formula & system & theory & remark & result \\
\hline
a free-standing (110) film of 8 cation layers cut from polar orthorhombic (Pca21) Hf0.5Zr0.5O2 & polar axis c, Hf and Zr in alternate planes, with 3 × (O added as a peroxide) on each face per 37 Å² cell & r2SCAN+rVV10 & not checked against measurements & percent change in the distance between cation planes 1 and 2 with respect to the bulk (counting from the side with the higher vacuum level) 5.9 %; percent change in the distance between cation planes 2 and 3 with respect to the bulk (counting from the side with the higher vacuum level) -2.2 %; percent change in the distance between cation planes 3 and 4 with respect to the bulk (counting from the side with the higher vacuum level) 2.2 %; percent change in the distance between cation planes 4 and 5 with respect to the bulk (counting from the side with the higher vacuum level) -1.0 %; percent change in the distance between cation planes 5 and 6 with respect to the bulk (counting from the side with the higher vacuum level) 1.6 %; percent change in the distance between cation planes 6 and 7 with respect to the bulk (counting from the side with the higher vacuum level) -2.1 % \\
t-ZrO2 (001) slab in vacuum (P42/nmc, 2 cation layers) & indexed with a = 3.6 Å, b = 3.6 Å, c = 5.2 Å, 2 × (O → 2 F) per 26 Å² surface cell on each side & r2SCAN+rVV10 & not checked against measurements; the film left that phase as it relaxed, and what it became depends on the search & deviation of the cation interplanar spacing d_1,2 from its bulk value (planes indexed from the surface, averaged over the two film surfaces) 4.1 % \\